compound & symmetry & method & energy of formation [eV per atom] \\
\hline
tetragonal BaCu$_2$Sb$_2$ & P4/nmm, #129 & r2SCAN meta-GGA & -0.5 \\
AlSiCN & Pmc21 & r2SCAN meta-GGA & -0.8 \\
rhombohedral AuAlSiO$_4$ & R3c, #161 & r2SCAN meta-GGA & -2.3 \\
BiRhS & P213 & r²SCAN+rVV10 & -0.5 \\